Simulation summary

According to r2SCAN, GeSiO4 (P21) has a modulus of rigidity of 32 GPa and an E-modulus of 60 GPa.
According to r2SCAN, Er₃Ru₂GaGe₂ (Cmc2₁) has an E_f of -0.81 eV atom⁻¹.
According to r2SCAN, HgZr₄N₃ (R3̄m) has a modulus of rigidity of 95 GPa and an E-modulus of 243 GPa.
According to r2SCAN, the (0001) surface of CsTi₂TaS₆ (P6₃/mcm) has a vacuum work function of 1.52 eV.
According to LDA, NaAuIn3Pb (Cmcm) (compare: mixture) has a V_LDA of 24.18 Å3/atom and a LDA formation energy of -0.203 eV atom⁻¹.
At the RPBE level, the (010) surface of Ca3Lu2Ge5 (Cmcm) shows an O adsorption energy (RPBE) of -0.71 eV.
At the vdW-DF3-opt2 level, Nb3Si2S6F6 (Cm) shows an energy per unit area required to peel a layer from the bulk of 8.3 meV Å⁻².
According to r2SCAN, Pb₄Al₆O₁₃ (I4̄3m) has an E_f of -2.53 eV atom⁻¹.
At the r2SCAN level, Ni₆RuAl₅Si₃ (R3m) shows a net magnetization of 0.00 μB per atom.
According to r2SCAN, the (01-12) surface of MgHgS2 (R-3m) has an E_surf of 0.24 J/m^2.
According to r2SCAN, a dilute O solute in ScZr3C2 (P-3m1) has an enthalpy of solution of O substituting for C of -6.85 eV, an enthalpy of solution of O substituting for C at the solubility limit of -0.27 eV and a relaxation volume of O on the C site of -5.7 Å^3.
At the r²SCAN+rVV10 level, Na26Li2Mg24RhBi25 (P2) shows a bulk modulus B of 27 GPa.